Calculated properties

rev-vdW-DF2 run on Ti(NH2)Br4 adsorbed on N/Ti-terminated TiN(100) finished: shortest Ti-N distance (adsorbate Ti, surface N) = 2.15 Å, shortest adsorbate-surface Ti-Ti bond length = 3.08 Å, shortest Br-Ti distance (adsorbate Br, surface Ti) = 2.60 Å, shortest N-Ti distance (adsorbate N, surface Ti) = 2.11 Å, r_max(Ti–Br), adsorbate-internal bonds = 2.62 Å, Ti-N bond length of the adsorbed species = 2.08 Å